Computed values

Formula & Symmetry & Method & Result & observed \\
\hline
Al2O3: α-Al2O3 with 1 C, 1 N and 1 O added, and 2 Al removed, in charge state −1, structure 054df7 & - & PBEsol & energy from the start 0.05 eV & - \\
triclinic HgO$_3$Sb & P$\bar{1}$ & r²SCAN & density 8.13 g/cm³; energy above competing phases 113 meV/atom; cohesive energy 3.38 eV/atom & - \\
hexagonal Au$_3$Mg$_2$O$_6$Pa & P6$_3$/mcm & HSE & computed least direct gap 2.99 eV & - \\
3C-CSi & F$\bar{4}$3m & GGA-PBEsol & density 3.22 g/cm³ & density = 3.21 g/cm³ (β, cubic, theoretical) \\
cubic PtSi$_{53}$ & F$\bar{4}$3m & r²SCAN & computed band gap 0.00 eV & - \\
rhombohedral GeI$_2$Y$_2$ & R$\bar{3}$m & rev-vdW-DF2 & density 5.21 g/cm³; energy above competing phases -47 meV/atom & - \\
monoclinic As$_2$NbRh$_2$Sc & P2$_1$/m & GGA-PBEsol & density 8.83 g/cm³; states at Fermi level 0.29 per eV per atom & - \\
tetragonal ClInO$_2$Pb & I4mm & rev-vdW-DF2 & formation energy -1.30 eV/atom & - \\